Computed values

- Ge2NaO6Sc (001) surface in No. 15, 10.7 Å film: r2SCAN specific surface energy 1.29 J m⁻²
- Y2NO in R-3m, Cl substituting for N, 1 in 7: MS-PBEl (remark: doubtful: it includes the strain energy of another functional's geometry) ΔE_sub 3.06 eV
- HfZr3TiN5 in I4mm, O substituting for N (next to 1 Hf, 1 Ti and 4 Zr), 4% O: r2SCAN lattice parameter a 3.195 Å, cell parameter along the c axis 22.61 Å, average distance from the dopant site to its 6 nearest neighbors 2.335 Å, change in average atomic volume 0.065 %
- F6Li2Te in No. 162: PBEsol E_f -2.48 eV/atom